r²SCAN+rVV10 gives a free-standing (111) film of 5 cation layers cut from monoclinic (P21/c) HfO2 (with 3 HCl taken up on each face per 49 Å² cell) (remark: not checked against measurements) a mean bond length of Cl bound to 1 cation (at the surface) of 2.47 Å, a mean Bader charge of Cl bound to 1 cation (at the surface) of -0.66 e, a mean bond length of O bound to 3 cations (at the surface) of 2.08 Å, a mean Bader charge of O bound to 3 cations (at the surface) of -1.29 e, a mean bond length of O bound to 4 cations (at the surface) of 2.19 Å and a mean Bader charge of O bound to 4 cations (at the surface) of -1.34 e.